Calculations on interstitial Ta (Taᵢ) in baddeleyite-type hafnium dioxide (μ_tot(q = -2) = 1 μB, μ_tot(q = -3) = 0 μB) with DD-r2SCAN (remark: one charge is never the lowest (negative U)) yield a transition level above valence band (-2/-3) of 6.08 eV and a transition level below conduction band (-2/-3) of 0.50 eV.